Simulation summary

With HSE06, we obtain for La4CuMn3O12 (space group No. 2) a theoretical gap of one spin of 4.01 eV.
With HSE06, we obtain for CrTe2F (space group No. 166) a theoretical gap of one spin of 0.38 eV.
With HSE06, we obtain for NaCuPdF6 (space group P42nm) a theoretical gap of one spin of 3.24 eV.
With HSE06, we obtain for Ba2PtCmO6 (space group No. 225) a theoretical gap of one spin of 4.15 eV.